{"compound": "orthorhombic Cs2Pd2PtS4", "space_group": "#69", "method": "DFT-PBEsol", "incompressibility [GPa]": 23}
{"compound": "hexagonal Pd3Zn(0001) surface", "space_group": "#194", "system": "9.0 Å film", "method": "PW91", "work function φ [eV]": 4.93}
{"compound": "HfO2", "space_group": "P42/nmc", "system": "(101) surface, 11.7 Å film", "method": "DFT-PBEsol", "average nearest-neighbor distance [Å]": 2.075, "film thickness (nucleus to nucleus) [Å]": 10.38, "shortest interatomic distance [Å]": 2.052}
{"compound": "Al3GaSb2As2", "space_group": "Fmm2", "method": "PET-OMat-S (machine-learned potential)", "G_VRH [GPa]": 32.63, "Young's modulus (Voigt–Reuss–Hill average) [GPa]": 81.84, "largest normal-mode wavenumber at the simulation cell's Brillouin-zone center [cm⁻¹]": 336.3, "ΔH_mix relative to Al2SbAs (P-4m2) and Ga2SbAs (P-4m2) [meV atom⁻¹]": 1.185, "Voigt-Reuss-Hill Poisson ratio ν_VRH": 0.254, "Vickers hardness H_V from an empirical formula [GPa]": 4.927}